Simulation summary

Hf2P2S (P-3m1), neutral S vacancy, 30-atom cell, from the pure elements by PBE -> defect formation enthalpy ΔH_f 3.12 eV
ordered Ta0.4Nb0.6N (P-6m2, hexagonal), neutral niobium vacancy (VNb) (site 1 of 2), 40-atom cell, chemical potentials of the pure elements by PBE -> defect formation enthalpy ΔH_f 3.56 eV
ordered Hf0.5Ti0.5 (Cm, monoclinic), neutral titanium vacancy (VTi) (site 1 of 3), hafnium-rich, 36 atoms/cell by PET-MAD-S 1.6 (machine-learned potential) -> defect formation enthalpy ΔH_f 1.90 eV
ordered Ga0.5Al0.5Sb0.25P0.25As0.5 (Fmm2, orthorhombic), neutral phosphorus vacancy (VP), 32-atom cell, chemical potentials of the pure elements by SevenNet-l3i5 (machine-learned potential) -> defect formation enthalpy ΔH_f 3.04 eV
GaAl2BAs4 (Pm, monoclinic), neutral arsenic vacancy (VAs) (site 2 of 4), 32-atom cell, chemical potentials of the pure elements by MACE-MPA-0 (machine-learned potential) -> defect formation enthalpy ΔH_f 2.74 eV
ordered In0.25Ga0.75Sb0.75As0.25 (Amm2, orthorhombic), neutral antimony vacancy (VSb) (next to 2 Ga and 2 In), 32-atom cell, chemical potentials of the pure elements by PBE -> defect formation enthalpy ΔH_f 1.37 eV
wurtzite CdSe, neutral selenium vacancy (VSe), cadmium-rich, 36 atoms/cell by PBEsol -> defect formation enthalpy ΔH_f 1.51 eV
lautite (CuAsS), neutral sulfur-on-copper antisite (SCu), 24-atom cell, chemical potentials of the pure elements by r²SCAN -> defect formation enthalpy ΔH_f 2.43 eV
LaPdCu4 (R3m, rhombohedral), neutral copper vacancy (VCu) (11-fold site), 24-atom cell, chemical potentials of the pure elements by MACE-MPA-0 (machine-learned potential) -> defect formation enthalpy ΔH_f 0.84 eV
ordered Hf0.25Zr0.5Ti0.25Si2 (Cm, monoclinic), neutral silicon vacancy (VSi) (site 7 of 8), 36-atom cell, chemical potentials of the pure elements by MACE-MPA-0 (machine-learned potential) -> defect formation enthalpy ΔH_f 1.85 eV
cubic NiCr2O4, neutral chromium-on-nickel antisite (CrNi), 28-atom cell, chemical potentials of the pure elements by r²SCAN (remark: doubtful: the cells may differ in a second way, such as a distortion that only some of them made, so their differences needn't come from the stated change) -> defect formation enthalpy ΔH_f -1.71 eV
ordered Si0.5Ge0.5 (Pmma, orthorhombic), neutral silicon-on-germanium antisite (SiGe), silicon-rich, 32 atoms/cell by PBEsol -> defect formation enthalpy ΔH_f 0.03 eV
ScGa3Al2N6 (P3m1, trigonal), neutral nitrogen vacancy (VN) (site 6 of 6), 36-atom cell, chemical potentials of the pure elements by LDA -> defect formation enthalpy ΔH_f 5.89 eV
LiO (P-62m, hexagonal), neutral lithium vacancy (VLi) (site 1 of 2), lithium-rich, 36 atoms/cell by revPBE -> defect formation enthalpy ΔH_f 3.04 eV
AlSb (I-4m2, tetragonal), neutral antimony-on-aluminum antisite (SbAl), +1.6% biaxial (001) strain, 54-atom supercell, Al-rich conditions by r2SCAN+rVV10 (remark: doubtful: it includes the strain energy of another functional's geometry) -> defect formation enthalpy ΔH_f 2.40 eV
ordered Ga0.75Al0.25P0.75As0.25 (P3m1, trigonal), neutral aluminum-on-phosphorus antisite (AlP) (next to 1 Al and 3 Ga), 32-atom cell, chemical potentials of the pure elements by LDA (remark: doubtful: it includes the strain energy of another functional's geometry) -> defect formation enthalpy ΔH_f 2.73 eV
NaSbSeTe (Pmn21), neutral Se interstitial, 32-atom cell, from the pure elements by PBEsol+D3 (remark: doubtful: it includes the strain energy of another functional's geometry) -> defect formation enthalpy ΔH_f 0.99 eV
Ba3ZrHf2O9 (P4/mmm), neutral Hf vacancy, 30-atom cell, from the pure elements by MACE-MPA-0 (machine-learned potential) -> defect formation enthalpy ΔH_f 16.13 eV
ordered Si0.75Ge0.25O2 (Cmmm, orthorhombic), neutral silicon vacancy (VSi) (site 1 of 2), 24-atom cell, chemical potentials of the pure elements by SevenNet-l3i5 (machine-learned potential) -> defect formation enthalpy ΔH_f 14.35 eV
ZrN (P6_3/mmc, hexagonal), neutral hydrogen at an interstitial site (H_i), zirconium-rich, 36 atoms/cell by LDA (remark: doubtful: it includes the strain energy of another functional's geometry) -> defect formation enthalpy ΔH_f 0.17 eV
ordered InSb0.5As0.25P0.25 (P-42m, tetragonal), neutral phosphorus-on-antimony antisite (PSb), 32-atom cell, chemical potentials of the pure elements by LDA (remark: doubtful: it includes the strain energy of another functional's geometry) -> defect formation enthalpy ΔH_f 0.16 eV
Ta2CN (P3m1), neutral Ta vacancy (next to 3 C and 1 N), 36-atom cell, from the pure elements by PET-OMat-S (machine-learned potential) -> defect formation enthalpy ΔH_f 3.02 eV
TiHfCN (R3m, rhombohedral), neutral carbon vacancy (VC), 28-atom cell, chemical potentials of the pure elements by PET-OMat-S (machine-learned potential) -> defect formation enthalpy ΔH_f 1.52 eV
CdGa2O4 spinel, neutral cadmium vacancy (VCd), 28-atom cell, chemical potentials of the pure elements by r²SCAN -> defect formation enthalpy ΔH_f 5.76 eV